Computed values

## ZnCdHg3S2Te3 (space group Pm, #6)
DFT (r2SCAN) results
average bond length from Cd to its 4 closest atoms: 2.695 Å
average bond length from Zn to its 4 closest atoms: 2.520 Å

## Mg2Pt3Al (space group Cmmm, #65), Li_Mg (site 3 of 3), sublattice concentration 1/12
hybrid DFT (HSE06) results
ΔE_sub: 0.3 eV

## Ga5N2P2As (space group Imm2, #44)
r2SCAN+SOC results
CBM effective mass: 0.11 m_e

## LaInOSe2 (space group P4/nmm, #129)
DFT-LDA results
theoretical energy band gap: 1.0 eV